Computed values

When Fr3OsH7 in Fmm2, orthorhombic is calculated with r2SCAN meta-GGA, the E_f is -0.28 eV per atom.
When La2Pd6As in R-3m, rhombohedral is calculated with r2SCAN meta-GGA, the E_f is -0.85 eV per atom.
When CsV2AsO8 in P-3, trigonal is calculated with r2SCAN meta-GGA, the E_f is -2.16 eV per atom.
When Y2MgZn4Ga3 in P-4m2, tetragonal is calculated with r2SCAN meta-GGA, the E_f is -0.47 eV per atom.
We ran r2SCAN+rVV10 on KTbS2 in R-3m, rhombohedral and found that its E_f is -2.20 eV per atom.
We ran r2SCAN meta-GGA on YPd4As2 in Cmmm, orthorhombic and found that its E_f is -0.70 eV per atom.
When CaZr2Zn9 in R-3m, rhombohedral is calculated with r2SCAN meta-GGA, the E_f is -0.31 eV per atom.
We ran r2SCAN+rVV10 on Cs2Pd2USe4 in C2/m and found that its E_f is -1.14 eV per atom.
When C6H4BrN3O4 in P21/c, monoclinic is calculated with r2SCAN+rVV10, the E_f is -0.12 eV per atom.
We ran r2SCAN meta-GGA on Fr3RbHg2F9 in P-3m1, trigonal and found that its E_f is -2.26 eV per atom.
We ran r2SCAN meta-GGA on Mg5AgAu2 in Pbam and found that its E_f is -0.39 eV per atom.
We ran r2SCAN meta-GGA on La2YMg3 in P4/mmm and found that its E_f is -0.11 eV per atom.
We ran r2SCAN meta-GGA on LaNi2Cu3 in P6/mmm, hexagonal and found that its E_f is -0.20 eV per atom. Experiment gives it a formation enthalpy of -107.5 kJ/mol (298 K).
When (H3O)BF4 in P-1, triclinic is calculated with r2SCAN+rVV10, the E_f is -2.17 eV per atom.
When LaYIn6 in P4/mmm is calculated with r2SCAN meta-GGA, the E_f is -0.56 eV per atom.
We ran r2SCAN+rVV10 on K8SrPo6 in I-42m, tetragonal and found that its E_f is -1.11 eV per atom.